Calculated properties

Q: What does MACE-MPA-0 (machine-learned potential) give for tetragonal SrHfPd2 in P4/mmm?
A: The average volume per atom is 22 Å^3/atom.

Task: estimate the TASK result for Ag2Al2STe3 in C2.
Answer: theoretical energy gap 2.6 eV